Simulation summary

Calculations on a neutral Te vacancy defect (site 5 of 5) in a sheet of Sb4STe5 (20-atom host supercell) with HISS (remark: doubtful) yield an electron affinity of 4.48 eV.